Calculated properties

* rutile germanium oxide (No. 136), oxygen-site chlorine (ClO): DD-RSH-CAM distance from the Cl atom to its nearest neighbour, Ge (charge +1) 2.18 Å, displacement of the Cl atom from the lattice site (charge +1) 0.09 Å